Mn₂CrIr₂CuGa₂ [P4̄m2, #115] by DFT-LDA (remark: doubtful) → DOS within ~0.2 eV of E_F 0.592 states/eV per atom, spin polarization P close to the Fermi level 34.45 %, largest on-site spin moment 2.833 Bohr magnetons
NdCo₂Cd [Pmma, #51] by r2SCAN meta-GGA (remark: 4f moments left out) → DOS within ~0.2 eV of E_F 0.542 states/eV per atom, spin polarization P close to the Fermi level -10.69 %, largest on-site spin moment 1.838 Bohr magnetons
Ni4CuSn2Sb [I4/mmm] by r²SCAN+rVV10 → DOS within ~0.2 eV of E_F 0.604 states/eV per atom
PtCo2NiGe4 [Pm] by WC → DOS within ~0.2 eV of E_F 0.325 states/eV per atom
1T-ZrTe2 [P-3m1], +2% uniaxial strain along [11-20] by r²SCAN+D3(BJ) → DOS within ~0.2 eV of E_F 0.209 states/eV per atom, mean magnitude of the group velocity on the Fermi surface 3.684 10⁵ m/s, E_strained − E_unstrained 2.543 meV/atom, longitudinal stress in uniaxial tension (+) or compression (−) 1.330 GPa
V₄AuAlC₂ [P6̄m2, #187] by TPSS → DOS within ~0.2 eV of E_F 0.501 states/eV per atom
AgIn2LaBi2 [P-3m1], on the lattice of AgLi2LaBi2 by DFT (PBEsol) → DOS within ~0.2 eV of E_F 0.577 states/eV per atom
La₄PtZn₂Pd [Pmm2, #25], lattice fixed to that of La₄PtNi₂Pd by HSE06 hybrid DFT → DOS within ~0.2 eV of E_F 0.801 states/eV per atom
Zr6AgAu [Pm-3] by HSE06 hybrid DFT → DOS within ~0.2 eV of E_F 0.668 states/eV per atom
cubic Laves phase EuRh₂, (001) in-plane biaxial strain of -3.6% by r2SCAN meta-GGA → DOS within ~0.2 eV of E_F 2.205 states/eV per atom, spin polarization P close to the Fermi level 78.05 %, largest on-site spin moment 6.422 Bohr magnetons, E_strained − E_unstrained 27.88 meV/atom, average in-plane normal stress (+ tensile, − compressive) -7.157 GPa
V4PbC2As [P-6m2], on the lattice of V4GaC2As by r²SCAN+rVV10 → DOS within ~0.2 eV of E_F 0.593 states/eV per atom
Ti₆CoPt [I4/mmm, #139], (001) in-plane biaxial strain of +1% by MS-PBEl (remark: doubtful: the average over energy may be far from the value at the Fermi level itself, and can even change the other way) → DOS within ~0.2 eV of E_F 1.227 states/eV per atom
CoPtPdNi5 [P4/mmm] by TM → DOS within ~0.2 eV of E_F 1.104 states/eV per atom, spin polarization P close to the Fermi level -67.05 %, largest on-site spin moment 1.964 Bohr magnetons
Y₂GaAl₄Si [Amm2, #38], (001) in-plane biaxial strain of +0.75% by DFT (PBEsol) → DOS within ~0.2 eV of E_F 0.245 states/eV per atom, E_strained − E_unstrained 0.532 meV/atom, average in-plane normal stress (+ tensile, − compressive) 0.622 GPa
Pt3Cu4 [R3m], -1.5% biaxial strain in the (10-10) plane by r2SCAN meta-GGA → DOS within ~0.2 eV of E_F 0.467 states/eV per atom, E_strained − E_unstrained 6.967 meV/atom, average in-plane normal stress (+ tensile, − compressive) -5.490 GPa
YbScRh₂Te₂ [P4̄m2, #115], (001) in-plane biaxial strain of -1% by HSE06 hybrid DFT → DOS within ~0.2 eV of E_F 0.366 states/eV per atom
Hf2V3Rh [R-3m], -1% biaxial strain in the (0001) plane by r2SCAN meta-GGA → DOS within ~0.2 eV of E_F 0.590 states/eV per atom, E_strained − E_unstrained 2.543 meV/atom, average in-plane normal stress (+ tensile, − compressive) -2.501 GPa
Sr₂RhCdN [P4/mmm, #123] by DFT-LDA → DOS within ~0.2 eV of E_F 0.403 states/eV per atom
TaPtS₄ [P2/m, #10], pressure: 1 GPa by r2SCAN meta-GGA → DOS within ~0.2 eV of E_F 0.532 states/eV per atom
Zr₂Pt₂GaAl [P6̄m2, #187] by LAK → DOS within ~0.2 eV of E_F 0.574 states/eV per atom
Ti₂ZnGa [P4/mmm, #123], (001) in-plane biaxial strain of +3.6% by AM05 → DOS within ~0.2 eV of E_F 0.868 states/eV per atom, mean magnitude of the group velocity on the Fermi surface 2.489 10⁵ m/s, E_strained − E_unstrained 12.51 meV/atom, average in-plane normal stress (+ tensile, − compressive) 3.759 GPa
Ni₂Se₃ [P2₁/m, #11] by r²SCAN+rVV10 → DOS within ~0.2 eV of E_F 0.688 states/eV per atom
Y2Cu2Ga [Cmmm] by BEEF-vdW → DOS within ~0.2 eV of E_F 0.729 states/eV per atom
LaMgGa4 [P6/mmm] by vdW-DF-cx (remark: doubtful) → DOS within ~0.2 eV of E_F 0.393 states/eV per atom
CoGaGe [P4/nmm, #129] by r2SCAN meta-GGA → DOS within ~0.2 eV of E_F 0.309 states/eV per atom, spin polarization P close to the Fermi level 10.85 %, largest on-site spin moment 0.728 Bohr magnetons
W₂IrCo₂Si₄ [P3m1, #156] by TASK → DOS within ~0.2 eV of E_F 0.586 states/eV per atom
CuO [P42/mmc], +2.25% biaxial strain in the (110) plane by DFT (PBEsol) → DOS within ~0.2 eV of E_F 0.563 states/eV per atom, mean magnitude of the group velocity on the Fermi surface 2.971 10⁵ m/s, E_strained − E_unstrained 4.409 meV/atom, average in-plane normal stress (+ tensile, − compressive) 2.967 GPa
NpCuSbO [P4/nmm, #129] by MVS → DOS within ~0.2 eV of E_F 0.434 states/eV per atom, spin polarization P close to the Fermi level 59.54 %, largest on-site spin moment 3.556 Bohr magnetons
L12 Fe₃Ga [Pm3̄m, #221], +1.5% [111] uniaxial strain, lateral dimensions fixed by LDA (VWN) → DOS within ~0.2 eV of E_F 0.617 states/eV per atom, mean magnitude of the group velocity on the Fermi surface 2.552 10⁵ m/s, spin polarization P close to the Fermi level -1.81 %, largest on-site spin moment 2.294 Bohr magnetons [measured: unstrained Fe3Ga (Fm-3m): ordered moment 2.18 μB (for Fe, 298 K, site D)]
In6CN2 [C2/m] by r2SCAN meta-GGA → DOS within ~0.2 eV of E_F 0.218 states/eV per atom, shear modulus (VRH average) 39.01 GPa, E_VRH 101.8 GPa, ν_VRH 0.305, longitudinal sound velocity v_l (polycrystalline) 4.229 km/s, polycrystalline transverse sound velocity 2.241 km/s
Zr5TaSi4 [P4/m] by DFT-LDA → DOS within ~0.2 eV of E_F 0.639 states/eV per atom
CoPtNi₂Si₄ [I4mm, #107], (001) in-plane biaxial strain of +1.2% by HSE06 hybrid DFT → DOS within ~0.2 eV of E_F 0.194 states/eV per atom, E_strained − E_unstrained 2.969 meV/atom, average in-plane normal stress (+ tensile, − compressive) 3.582 GPa